DFT results

| Formula | Space group | Case | Functional | Result |
|---|---|---|---|---|
| HfVTc | Imma | (001) surface | r2SCAN | specific surface energy 2.92 J/m2 |
| cadmium scandium sulfide CdSc2S4 | Fd-3m, no. 227 | neutral vacancy on the Cd sublattice (VCd), cadmium chemical potential at its upper limit | r2SCAN | defect formation enthalpy ΔH_f 4.08 eV |